DFT results

[r²SCAN+rVV10] thallium rhodium zirconium sulfide TlRhZrS4 (space group #15): enthalpy of formation = -1.01 eV/atom
[r²SCAN+U] lithium lanthanum vanadium oxide Li2La2V3O10 (space group #139): net magnetization = 0.00 μ_B/atom
[DFT (PBE)] niobium iridium germanide NbIrGe (space group #62): net magnetization = 0.00 μ_B/atom
[r²SCAN+D4] Pt5C2O2Cl10 (space group #1): decomposition energy (negative if stable) = 97 meV per atom